First-principles data

Formula, Space group, Functional, D(EF) [per eV per atom]
In₄Zn, "I4/mmm, tetragonal", r2SCAN meta-GGA, 0.39